DFT results

compound	theory	remark	result
a-Ge40Se10Te50	r2SCAN with HSE06's shift	a learned potential made the glass	n (λ = 1550 nm) 4.358
a-Ge36Se32Te32	r2SCAN with HSE06's shift	a learned potential made the glass; this method failed a lab check: Tauc gap, between like materials	calculated Tauc band gap 0.845 eV
a-Al2O3-SiO2 (molar ratio 33.3:66.7)	DFT-r2SCAN	a learned potential made the glass	ΔEf -2.982 eV atom⁻¹
amorphous Ge40Ga15Sb5S40	r2SCAN+D3	a learned potential made the glass	ΔEf -0.223 eV atom⁻¹
a-B40Si10W50	DFT-r2SCAN	a learned potential made the glass	mass density 13.89 g/cm^3; mean number of nearest neighbours 10.6; mean bond distance 2.537 Å; energy of formation 0.0460 eV atom⁻¹
a-SiO2-B2O3 (molar ratio 75.8:24.2)	DFT-r2SCAN	a learned potential made the glass	static dielectric constant ε0 3.75
a-SiO2-K2O-P2O5-B2O3 (molar ratio 66.7:18.7:10.7:4)	r2SCAN with HSE06's shift	a learned potential made the glass	calculated Tauc band gap 6.69 eV; n (λ = 633 nm) 1.479
a-As50Te38Sb12	r2SCAN+rVV10	a learned potential made the glass	mass density 5.405 g/cm^3; Young's modulus E 22.2 GPa; mean number of nearest neighbours 2.70; mean bond distance 2.653 Å; energy of formation 0.0961 eV atom⁻¹
a-S40Te30Ge25As5	r2SCAN with HSE06's shift	a learned potential made the glass	n (λ = 1550 nm) 2.842
a-Si0.83B0.17O0.73N0.79	r2SCAN with HSE06's shift	a learned potential made the glass	calculated Tauc band gap 5.00 eV; n (λ = 633 nm) 1.774
a-Lu2O3-Ta2O5-HfO2 (molar ratio 42.4:27.1:30.5)	r2SCAN with HSE06's shift	a learned potential made the glass	calculated Tauc band gap 5.00 eV; n (λ = 633 nm) 2.035
a-S45Ge40Sb15	a learned potential	-	mass density 3.954 g/cm^3; number density 38.56 atoms/nm³; mean number of nearest neighbours per atom 2.962
a-Ta2O5-TiO2-Bi2O3-La2O3 (molar ratio 27.8:41.3:17.5:13.5)	r2SCAN+rVV10	a learned potential made the glass	mass density 7.062 g/cm^3; Young's modulus E 88.5 GPa; cation coordination number (mean) 6.01; mean bond distance 2.162 Å; energy of formation -2.94 eV atom⁻¹
a-Si0.45Ta0.45Ti0.1O1.26N0.65	DFT-HSE06	a learned potential made the glass	calculated band gap including tail states 3.27 eV
amorphous Si50Y30Al20 oxynitride with 50% N	r2SCAN with HSE06's shift	a learned potential made the glass	calculated Tauc band gap 4.36 eV; n (λ = 633 nm) 1.968
a-S30Se26Ge23Sb21	DFT-r2SCAN	a learned potential made the glass	static dielectric constant ε0 15.7
amorphous B45N45H10 at 2.559 g/cm³	r2SCAN with HSE06's shift	a learned potential made the glass; this method failed a lab check: refractive index	n (λ = 633 nm) 2.141
a-Se55S28Ge17	r2SCAN+rVV10	a learned potential made the glass	mass density 3.589 g/cm^3; Young's modulus E 11.1 GPa; mean number of nearest neighbours 2.34; mean bond distance 2.302 Å; energy of formation -0.0777 eV atom⁻¹
HfLuON glass (22.7 at.% Hf, 18.6 at.% Lu, 29.3 at.% O and 29.3 at.% N)	DFT-r2SCAN	a learned potential made the glass	static dielectric constant ε0 20.6
amorphous Hf82Zr18 oxide	DFT-r2SCAN	a learned potential made the glass	static dielectric constant ε0 21.5
a-As40Ga10Te50	r2SCAN+D3	a learned potential made the glass	ΔEf 0.0190 eV atom⁻¹
HfLuSiON glass (22.5 at.% Hf, 16.4 at.% Lu, 2 at.% Si, 29.5 at.% O and 29.5 at.% N)	r2SCAN with HSE06's shift	a learned potential made the glass	calculated Tauc band gap 3.29 eV; n (λ = 633 nm) 2.360
amorphous Si43Y26Al24B7 oxynitride with 20% N	r2SCAN+rVV10	a learned potential made the glass	mass density 3.436 g/cm^3; Young's modulus E 112 GPa; cation coordination number (mean) 4.66; mean bond distance 1.932 Å; energy of formation -2.83 eV atom⁻¹
a-La2O3-Nb2O5-ZrO2 (molar ratio 46.3:38.9:14.8)	r2SCAN+rVV10	a learned potential made the glass	mass density 5.591 g/cm^3; Young's modulus E 78.8 GPa; cation coordination number (mean) 6.57; mean bond distance 2.278 Å; energy of formation -3.41 eV atom⁻¹